Calculated properties

GGA-PBEsol gives neutral As on the Ni site in tetragonal Ni4SrSbAs2 (P4/mmm) (32-site supercell) a N(E) within ~0.4 eV of EF of 0.599 states/eV per atom. r2SCAN meta-GGA gives a neutral Ru monovacancy (next to 4 Al, 1 Nb and 3 Ti) in monoclinic Al3Ru6NbTi2 (C2/m) (24-site supercell) a N(E) within ~0.4 eV of EF of 0.586 states/eV per atom. r2SCAN meta-GGA gives a neutral Ti vacancy in LaTiSb2 (P4/nmm) (32-atom cell) a N(E) within ~0.4 eV of EF of 0.716 states/eV per atom. r2SCAN+rVV10 predicts that Ir substituting for Pt in PtPd6Au (P4/mmm) (1 in 4) has a N(E) within ~0.4 eV of EF of 1.435 states/eV per atom. HISS predicts that TiSn3SAsSe6 (Cm) (close pair) has a N(E) within ~0.4 eV of EF of 0.166 states/eV per atom. r2SCAN+D3(BJ) predicts that a neutral In monovacancy (6-fold site) in monoclinic In4Au3 (C2/m) (28-site supercell) has a N(E) within ~0.4 eV of EF of 0.381 states/eV per atom. r2SCAN+SOC gives TaFe4In (F-43m) a N(E) within ~0.4 eV of EF of 0.644 states/eV per atom, a maximum atom-resolved spin moment of 2.405 Bohr magnetons and a maximum absolute site-resolved orbital moment m_orb of 0.060 Bohr magnetons. r2SCAN+SOC gives Sc5Rh6Ga (Immm) a N(E) within ~0.4 eV of EF of 0.302 states/eV per atom. r2SCAN meta-GGA predicts that Cr substituting for Rh in RhSn2 (I4/mcm) (1 in 8) has a N(E) within ~0.4 eV of EF of 0.377 states/eV per atom, a spin polarisation in the vicinity of the Fermi level of -7.78 % and a maximum atom-resolved spin moment of 3.264 Bohr magnetons. GGA-PBEsol gives Ta incorporated on the Sc sublattice in orthorhombic Ga4ZrSc (Imm2) (12.5% Ta doping) a N(E) within ~0.4 eV of EF of 0.369 states/eV per atom. BEEF-vdW predicts that Cr incorporated on the Mn sublattice in L21 AlRh2Mn (1 out of 8) has a N(E) within ~0.4 eV of EF of 0.565 states/eV per atom, a spin polarisation in the vicinity of the Fermi level of 75.68 %, a net μ_spin per cell of 31.53 Bohr magnetons and a maximum atom-resolved spin moment of 3.482 Bohr magnetons. vdW-DF3-opt1 predicts that Ta incorporated on the Sb sublattice in tetragonal Cu3SbSe4 (I-42m) (1 out of 4) has a N(E) within ~0.4 eV of EF of 0.363 states/eV per atom. LDA (VWN) predicts that A15 SnMo3 has a N(E) within ~0.4 eV of EF of 0.593 states/eV per atom. OFR2 predicts that monoclinic Sn4Ge5Si7 (Cm) has a N(E) within ~0.4 eV of EF of 0.060 states/eV per atom. r2SCAN meta-GGA predicts that Pt incorporated on the Al sublattice in A15 AlNb3 (25% Pt doping) has a N(E) within ~0.4 eV of EF of 0.982 states/eV per atom. DFT-LDA predicts that a neutral C interstitial in rhombohedral Y8CP3Se3 (R-3m) (30-site supercell) has a N(E) within ~0.4 eV of EF of 0.433 states/eV per atom. HSE06 hybrid DFT predicts that MnP-type WP has a N(E) within ~0.4 eV of EF of 0.311 states/eV per atom. HISS gives a neutral Rh monovacancy (6-fold site) in tetragonal Rh5AgSe8 (I-4m2) (28-site supercell) a N(E) within ~0.4 eV of EF of 0.324 states/eV per atom. r2SCAN meta-GGA predicts that orthorhombic Sn2CuPdLa (Cmme) has a N(E) within ~0.4 eV of EF of 0.418 states/eV per atom. GGA-PBEsol predicts that Ni substituting for W (next to 8 W) in FeW3 (Fm-3m) (1 in 24) has a N(E) within ~0.4 eV of EF of 0.811 states/eV per atom, a spin polarisation in the vicinity of the Fermi level of 24.01 %, a net μ_spin per cell of 14.57 Bohr magnetons and a maximum atom-resolved spin moment of 1.828 Bohr magnetons. DFT-LDA gives orthorhombic V7ZrC4S4 (Cmc21) (dopants on mutually distant sites) a N(E) within ~0.4 eV of EF of 0.699 states/eV per atom. GGA-PBEsol predicts that monoclinic Al2Cu3Y2 (C2/m) has a N(E) within ~0.4 eV of EF of 0.609 states/eV per atom, a Hill shear modulus of 38.95 GPa, a Hill Young's modulus EH of 102.1 GPa, a frequency of the highest optical mode at Γ in the computed cell of 303.8 cm^-1, a Hill-averaged Poisson ratio of 0.310 and an aggregate compressional wave velocity VP of 5.004 km/s. r2SCAN meta-GGA gives Au substituting for V in V2GaC (P63/mmc) (1 in 16) a N(E) within ~0.4 eV of EF of 0.593 states/eV per atom. GGA-PBEsol gives Sb incorporated on the Si sublattice (site 2 of 3) in cubic Fe11Si5 (Pm-3m) (5% Sb doping) a N(E) within ~0.4 eV of EF of 0.790 states/eV per atom, a spin polarisation in the vicinity of the Fermi level of 35.12 %, a net μ_spin per cell of 50.02 Bohr magnetons and a maximum atom-resolved spin moment of 2.619 Bohr magnetons.